DFT results

Task: estimate the LDA result for PbSiGe₂ (space group P4̄m2, #115) (P222-ordered) (remark: doubtful: it includes the strain energy of another functional's geometry).
Answer: energy difference ΔE with respect to the P4̄m2 ordered configuration 0.005 meV atom⁻¹

Task: estimate the LDA result for Ga₂PN (space group Ima2, #46) (Ima2-ordered).
Answer: energy difference ΔE with respect to the P4̄m2 ordered configuration 18.32 meV atom⁻¹